First-principles data

| Crystal | Space group | Case | Theory | Remark | Binding energy of interstitial nitrogen to the vacancy excluding ZPE (positive for attraction) [eV] | Zero-point-corrected vacancy binding energy E_bind of interstitial N (ZPE from r2SCAN, positive when binding is favorable) [eV] |
|---|---|---|---|---|---|---|
| Mo2C | Pbcn | N trapped at a vacancy of C, N next to 6 Mo | RPBE on rescaled r²SCAN geometries | not checked against measurements; the lowest interstitial has a host atom off its site, which may take a high barrier to reach; in the undisturbed crystal it would dissolve less, bind to vacancies more strongly and perhaps move faster | 1.99 | 1.99 |
| Ta2AlC | No. 194 | N bound to the Ta vacancy, N next to 3 Al and 1 Ta | RPBE on rescaled r²SCAN geometries | not checked against measurements; a site further from the vacancy may bind it more | -0.57 | -0.57 |